Calculated properties

When an O atom (bonded to 1 In, 1 Ga and 1 Zn; 3.53 Å from the defect) at interstitial H (charge -1; as H on metal; nearest metals Zn at 1.7 Å, Zn at 1.9 Å, Zn at 2.1 Å, Ga at 2.7 Å and Zn at 2.7 Å) in amorphous InGaZnO₄ with a low mass density of 5.53 g cm⁻³ is calculated with r2SCAN (remark: such values missed their lab check; a learned potential made the glass; usually not the lowest form at this charge), the quadrupole coupling C_Q of ¹⁷O is 4.43 MHz and the field-gradient asymmetry η is 0.69.
We ran r2SCAN on r2SCAN+rVV10 geometries on a surface O atom (bonded to Si, and to Sn of the adsorbate; level with the adsorbate-free surface's top heavy atom) beside reacted Sn(iPr)(NMe2)3 (turned into C9H27N3Sn (with H2 from the slab, on O)) on low-cristobalite SiO₂ (101) facet terminated by single silanols at 4.9/nm² (at a coverage of 0.61/nm²) (remark: other products may be lower) and found that its Bader charge of O (ground state) is -1.50 e and its Bader charge of O (with the core hole, counting its charge) is -0.86 e.
We ran r2SCAN+rVV10 on a surface Ru atom (bonded to 9 Ru, and to Si of the adsorbate; level with the adsorbate-free surface's top heavy atom) beside reacted SiMe3(OEt) (split into C4H11OSi (on Ru) and CH3 (on Ru)) on uncovered (0001) face of ruthenium (at a coverage of 0.99/nm²) (remark: other products may be lower) and found that its shortest bond length Ru-Ru is 2.56 Å, its longest bond length Ru-Ru is 2.73 Å and its bond length Ru-Si (to the adsorbate) is 2.40 Å.
When the reaction O-[C6H15Si]* + HfCp(NMe2)3 → O-Hf(C5H5)(NMe2)2* + [C6H15Si]NMe2 (HfCp(NMe2)3 = (cyclopentadienyl)tris(dimethylamido)hafnium) at a full inhibitor layer of butyl(dimethylamino)dimethylsilane (bound by SiMe2(nBu)(NMe2) + H* → SiC6H15* + C2H7N; 2.5 per nm²), less one molecule per cell, on amorphous HfO2 with 6.7 OH per nm² (1.19 nm² cell) is calculated with ωB97M-V//r2SCAN+rVV10 (remark: not checked against measurements; from a constrained structure, not a true saddle; one patch of a glass that a learned potential made), the transition-state energy (relative to the separated reactants) is 2.51 eV and the activation barrier (from the adsorbed state) is 3.60 eV.
When (CH₃)₃CN* on Mo(321) (in-plane cell area 1.11 nm²) is calculated with rev-vdW-DF2, the work function (3.6 per nm²) is 3.31 eV, the mean Bader charge per adsorbate (3.6 per nm²) is -0.94 e, the work function (4.5 per nm²) is 3.17 eV and the mean Bader charge per adsorbate (4.5 per nm²) is -0.94 e.
We ran HSE06-D3(BJ)//r2SCAN+rVV10 on the reaction Al(HCOO)3* + 3 H* (on O) → Al vacancy holding 3 H + Al(HCOO)3(g) at a top Al atom (originally bonded to 3 O) on clean α-Al₂O₃(0001) surface (surface area of 1.37 nm² per cell) (remark: not checked against measurements) and found that its desorption energy of the etch product is 6.14 eV.